Calculated properties

the gas-phase reaction TeCl(NEtMe) → TeCl + NEtMe by PBE0-D3(BJ) (remark: not checked against measurements; spin-orbit coupling is treated only roughly) => bond dissociation enthalpy, ΔH_298 186.7 kJ/mol, reaction entropy at 298 K and 1 bar 170 J/(mol K)
gas-phase reaction Si(CH2tBu)(OMe)3 → Si(OMe)3 + CH2tBu by PBE0-D3(BJ) => bond dissociation enthalpy, ΔH_298 376.4 kJ/mol, reaction entropy at 298 K and 1 bar 210 J/(mol K)
the gas-phase reaction AsCl2(NHtBu) → AsCl2 + NHtBu by r²SCAN-D4//PBE0-D3(BJ) (remark: not checked against measurements) => bond dissociation enthalpy, ΔH_298 254.9 kJ/mol
gas-phase reaction Fe(CO)4(SMe2) → Fe(CO)4 + Me2S by PBE0-D3(BJ) (remark: this method missed its lab check; a ground state's spin is unsure) => bond dissociation enthalpy, ΔH_298 117.3 kJ/mol, reaction entropy at 298 K and 1 bar 194 J/(mol K)
the gas-phase reaction GaH2(OH) → GaH(OH) + H by ωB97M-V//PBE0-D3(BJ) in PySCF (remark: not checked against measurements) => bond dissociation enthalpy, ΔH_298 331.4 kJ/mol
the gas-phase reaction Bi(OSiMe3)3 → Bi(OSiMe3)2 + OSiMe3 by ωB97M-V//PBE0-D3(BJ) (remark: not checked against measurements) => bond dissociation enthalpy, ΔH_298 349.8 kJ/mol, reaction Gibbs free energy at 298 K and 1 bar 288 kJ/mol, reaction Gibbs free energy at 500 K and 1 bar 244 kJ/mol, reaction Gibbs free energy at 700 K and 1 bar 200 kJ/mol
gas-phase reaction Ni(iPr-fmd)2 → Ni(iPr-fmd) + iPr-fmd, iPr-fmd: N,N'-diisopropylformamidinato by ωB97M(2)//PBE0-D3(BJ) (remark: not checked against measurements; a ground state's spin is unsure) => bond dissociation enthalpy, ΔH_298 375.0 kJ/mol
gas-phase reaction GeH3(OtBu) → GeH3 + OtBu by r²SCAN-D4//PBE0-D3(BJ) (remark: not checked against measurements) => bond dissociation enthalpy, ΔH_298 338.3 kJ/mol